Computed values

amorphous Ta$_{28.57}$O$_{71.43}$ (at.%), P$_{\mathrm{Ta}}$ center, mean over sites by HSE06 (remark: this method failed its lab check; a learned potential made the glass) → (0/-2) thermodynamic transition level above the valence band edge 4.23 eV, (0/-2) thermodynamic transition level below the conduction band edge 0.65 eV
amorphous (ZrO$_{2}$)$_{0.561}$(Sc$_{2}$O$_{3}$)$_{0.134}$(HfO$_{2}$)$_{0.22}$(Al$_{2}$O$_{3}$)$_{0.085}$ by r2SCAN+rVV10 (remark: a learned potential made the glass) → high-frequency dielectric constant 4.33, relative permittivity ε$_{r}$ (static) 20.0